Calculated properties

CsBrClF (space group P4mm)
functional: HSE
theoretical minimum direct energy gap: 3.71 eV

CuLi2BN2 (space group #136)
functional: HSE
volume per atom: 10 A^3/atom

CsRb2B3H12 (space group #44)
functional: HSE
theoretical VBM–CBM gap: 6.9 eV

tetragonal ferrous sulfide
functional: HSE
theoretical VBM–CBM gap: 1.8 eV
measured: FeS (P-62c): band gap = 0.1 eV (p-type)

ZrTiAs (space group I4/mmm)
functional: r²SCAN
volumetric mass density: 6.69 g/cc
signed distance to the hull of all other phases (positive above): -85 meV/atom
cohesive energy (E_coh): 5.51 eV/atom
density of states at the Fermi energy: 0.46 per eV per atom

Hf2AuSb3 (space group P-4m2)
functional: anisotropic Eliashberg theory in PBEsol
critical temperature within the anisotropic Migdal–Eliashberg formalism: 1.0 K

Ti2HfB4 (space group #115)
functional: r²SCAN
volume per atom: 10 A^3/atom

TeSe2 (space group P-3m1)
functional: r²SCAN+rVV10
volumetric mass density: 5.76 g/cc
signed distance to the hull of all other phases (positive above): 12 meV/atom
cohesive energy (E_coh): 2.64 eV/atom